Formula & System & Theory & Remark & Em^[-101] (Mn interstitial/interstitialcy) [eV] & Em^[1-21] (Mn interstitial/interstitialcy) [eV] \\
\hline
Mn diffusing along the Cu(111)/TiN(111) CSL interface (Ti termination) & matched at 4:3 surface cells, rotated by 30°, TiN strained by -2.4% and -2.4% & r2SCAN & this method missed its lab check; an idealized interface; may depend on the cell's width & 0.81 & 0.81 \\